formula, symmetry, case, theory, remark, result
intermetallic FeIrCo4, Pmmm, "(110) surface plane, 8.2 Å film", OFR2, not the ground state, density of states within about 0.2 eV of the Fermi level 1.081 states/eV per atom; spin polarisation near the Fermi level -28.49 %; largest spin moment on one atom 2.827 μB
potassium chromium oxide KCr3O8, P-1, "neutral point defect V_O (site 1 of 3), 36-atom cell", r2SCAN meta-GGA, -, calculated widest gap near the Fermi level 0.543 eV; calculated gap between filled and empty levels 0.543 eV
Ti3NbRu4, P4/mmm, "(110) surface, 6.5 Å film", HSE06 hybrid DFT, -, work function 4.6 eV
intermetallic TiMnCoSn, F-43m, "neutral point defect Mn_Ti, 32-atom cell", r2SCAN meta-GGA, -, mean outward shift of the defect site's first shell of neighbours -0.006 Å; largest shift of a host atom 0.021 Å